First-principles data

| crystal | symmetry | functional | density [g cm⁻³] |
|---|---|---|---|
| Sn2IrNiSr | P4/nmm | DFT-r2SCAN | 8.80 |
| Bi3SnSb4 | Amm2 | r2SCAN+rVV10 | 8.00 |